Calculated properties

crystal  space group  system  theory  lowest zone-center optical phonon frequency (negative if imaginary) [cm-1]
Pd5V  Cmmm, orthorhombic  -  MEAM (force field)  122.0
C3H3IN2O3  P2_1/m, monoclinic  at 3 GPa  r²SCAN+D3(BJ)  52.87
Mn2NiGaN  P4/mmm  -  DFT (PBEsol)  104.2
Zn3BeS2Se2  R3m, rhombohedral  -  PET-MAD-S 1.6+D3(BJ) (machine-learned potential)  51.61
Mo5NbTi4  P4/mmm, tetragonal  -  PET-OMat-S (machine-learned potential)  16.22
Pb3Se4  C2/m, monoclinic  -  PET-OMAD-S (machine-learned potential)  39.10
VNb2Ta2C5  R3m, rhombohedral  -  MACE-MPA-0 (machine-learned potential)  83.25
SrCd2F6  C2/m  -  SevenNet-0 (machine-learned potential)  55.91
TiSiC2  R3m  -  SevenNet-0 (machine-learned potential)  17.29
Ba4Ni  Pm-3m  -  HISS  49.46
SnNi5As2  Immm, orthorhombic  -  MACE-MPA-0 (machine-learned potential)  64.61
ScGaIn4N6  P3, trigonal  -  SevenNet-l3i5+D3(BJ) (machine-learned potential)  93.69
Nb2AuAl  I4/mmm  -  DFT (PBEsol)  117.8
Ca2HfO4  I4/mmm  -  SevenNet-0 (machine-learned potential)  -123.3
Cu2Ni2Co3  R3m, rhombohedral  -  PET-OMat-S (machine-learned potential)  57.94
GaB3N3As  P3m1, trigonal  -  DFT (PBEsol)  108.0
lithium gallium disulfide  I-42d, tetragonal  -  DFT (LDA)  108.7
SnAlMo4  I422, tetragonal  -  DFT (PBEsol)  83.46
PdCaBN  P4/nmm, tetragonal  -  DFT (PBEsol)  118.8
Ga5NiMoHf  Pmm2, orthorhombic  -  SevenNet-l3i5 (machine-learned potential)  62.72
Al5BNP3As2  Pm, monoclinic  -  PET-OMAD-S (machine-learned potential)  68.71
Pd4Pt3Co  C2/m, monoclinic  -  EAM (force field)  58.14
Sr2Zn2GeSn  P-6m2, hexagonal  -  hybrid DFT (HSE06)  66.66
Ni3Co4Pt  Pmm2, orthorhombic  -  SevenNet-0 (machine-learned potential)  50.58
FeCo6Sb  P4/mmm  -  PET-OMat-S (machine-learned potential)  111.4
Au2MoNb2  I4/mmm, tetragonal  -  DFT (PBEsol)  101.2
xenon  P6_3/mmc, hexagonal  at 3 GPa  rVV10  40.70
CaPbF6  R-3  -  PET-MAD-S 1.6+D3(BJ) (machine-learned potential)  67.05
Ti2Au2AlGa  P-4m2  -  HSEsol+SOC  107.6
K2TiN2  P-3m1  -  PET-MAD-S 1.6 (machine-learned potential)  -166.8
Ti4CdAg  Pmmn  -  DFT (PBEsol)  70.17
Cd3BeMg2S6  P3m1, trigonal  -  DFT (PBEsol)  27.25